Within PBEsol on r2SCAN+rVV10 geometries, an unsupported 6-cation-layer (100) slab cleaved from ferroelectric o-HfO$_{2}$ (Pca21) (polar axis c, 1×2 cell, bare, doped with 2 N for O and 1 O vacancy per 51 Å² cell, dopants in the middle layers) (remark: not checked against measurements; the doped film is only metastable) is found to have a solution energy (taking up NH3 and giving off H2O) of 3.055 eV per N and a magnitude of the change on doping in the vacuum-level step of 0.14 eV.